Computed values

diffusion Monte Carlo on cohesion (with LDA's fixed nodes) gives F3 P1 in P63 a DMC atomization energy per atom of 3.99 eV/atom. r²SCAN+rVV10 predicts that CmPS3 in P21/c has a ρ of 6.06 g/cc and a cohesive energy per atom of 4.65 eV/atom. r²SCAN gives Ag2Zn2O5 in P42mc a ρ of 5.82 g/cc, an energy relative to competing phases of 169 meV per atom and a cohesive energy per atom of 3.17 eV/atom. r²SCAN+U gives O6 Sc1 Ti3 in P21/m a calculated E_g (direct) of 1.19 eV. r²SCAN+U gives Fe3ScO6 in Cm a mean atomic volume of 11.6 Å³ per atom. r²SCAN+rVV10 gives PbCrO4 in P21/c a formation enthalpy of -1.79 eV/atom. Measurements on PbCrO4 (P21/c) find a formation enthalpy of -225.2 kcal/mol (single crystal, 298 K). r²SCAN gives the (10-14) facet of Fe2 Mg2 O9 Tc2 in P-3c1 a surface energy per unit area of 1.57 J m⁻². r²SCAN predicts that Cu1 Nb6 Ni1 in Pm-3 has a formation enthalpy of 0.00 eV/atom.